First-principles data

fluorinated α-Al2O3 (0001) surface with an F coverage of 15.3 nm⁻², reaction Al* + F* + CH3COOH(g) → Al(CH3COO)* + HF(g) at a top Al atom (originally bonded to 3 O and 3 F), surface area of 1.37 nm² per cell by r2SCAN+rVV10 (remark: not checked against measurements) => ligand uptake energy (negative = exothermic) 0.68 eV
α-AlF3(01-12) at its fivefold site, reaction Al* + F* + HCOOH(g) → Al(HCOO)* + HF(g) at a top Al atom (originally bonded to 5 F), 1.92 nm² cell by RPBE//r2SCAN+rVV10 (remark: not checked against measurements) => ligand uptake energy (negative = exothermic) -0.48 eV
HfF4(100), reaction Hf(NMe2)3* + F* + HNMe2(g) → Hf(NMe2)4* + HF(g) at a top Hf atom (originally bonded to 6 F), surface area of 1.52 nm² per cell by RPBE//r2SCAN+rVV10 (remark: not checked against measurements; a state may be metastable) => ligand uptake energy (negative = exothermic) 0.44 eV
InF3(01-12), reaction InBr2* + F* + SiBr4(g) → InBr3* + SiFBr3(g) at a top In atom (originally bonded to 6 F), surface area of 1.17 nm² per cell by rev-vdW-DF2//r2SCAN+rVV10 (remark: not checked against measurements; a state may be metastable) => ligand uptake energy (negative = exothermic) -0.51 eV
YF3(010), reaction Y(OCH3)2* + F* + Si(CH3)3(OCH3)(g) → Y(OCH3)3* + SiF(CH3)3(g) at a top Y atom (originally bonded to 8 F), 1.66 nm² cell by rev-vdW-DF2//r2SCAN+rVV10 (remark: not checked against measurements; a state may be metastable) => ligand uptake energy (negative = exothermic) 0.39 eV
clean surface of amorphous HfO2, reaction Hf(acnac)2* + Hacnac(g) → Hf(acnac)3* + H* (on O) (acnac = 4-iminopent-2-en-2-olate) at a top Hf atom (originally bonded to 5 O), surface area of 1.19 nm² per cell by RPBE//r2SCAN+rVV10 (remark: not checked against measurements; a state may be metastable; crowded by its periodic images; one patch of a glass that a learned potential made) => ligand uptake energy (negative = exothermic) -0.18 eV
β-ZrF4(100), reaction Zr(NH2)* + F* + NH3(g) → Zr(NH2)2* + HF(g) at a top Zr atom (originally bonded to 6 F), 1.54 nm² cell by rev-vdW-DF2//r2SCAN+rVV10 (remark: not checked against measurements; a state may be metastable) => ligand uptake energy (negative = exothermic) 0.90 eV
ScF3(100) surface at its five-coordinated site, reaction Sc* + F* + HCOOH(g) → Sc(HCOO)* + HF(g) at a top Sc atom (originally bonded to 5 F), surface area of 1.62 nm² per cell by HSE06-D3(BJ)//r2SCAN+rVV10 (remark: not checked against measurements) => ligand uptake energy (negative = exothermic) -0.73 eV
CuCl(110), reaction Cu(CNCH3)* + CNCH3(g) → Cu(CNCH3)2* at a top Cu atom (originally bonded to 3 Cl), surface area of 1.60 nm² per cell by RPBE//r2SCAN+rVV10 (remark: not checked against measurements; the whole slab distorted, so it may not be the real surface) => ligand uptake energy (negative = exothermic) -0.50 eV
HfF4(100), reaction Hf* + TMEDA(g) → Hf(TMEDA)* (TMEDA = tetramethylethylenediamine) at a top Hf atom (originally bonded to 6 F), surface area of 1.52 nm² per cell by ωB97M-V//r2SCAN+rVV10 (remark: not checked against measurements) => ligand uptake energy (negative = exothermic) -2.23 eV
fluorinated rutile SnO2(110), with 9.3 F per nm², reaction SnCl3* + F* + HCl(g) → SnCl4* + HF(g) at a top Sn atom (originally bonded to 5 O and 1 F), 1.29 nm² cell by ωB97M-V//r2SCAN+rVV10 (remark: not checked against measurements; a state may be metastable; sensitive to the slab's thickness; the last uptake includes an O atom's return to its site) => ligand uptake energy (negative = exothermic) 0.67 eV
bare rutile TiO2(110), reaction Ti* + Hacnac(g) → Ti(acnac)* + H* (on O) (acnac = 4-iminopent-2-en-2-olate) at a top Ti atom (originally bonded to 5 O), 1.15 nm² cell by rev-vdW-DF2//r2SCAN+rVV10 (remark: not checked against measurements; a state may be metastable; sensitive to the slab's thickness) => ligand uptake energy (negative = exothermic) -1.52 eV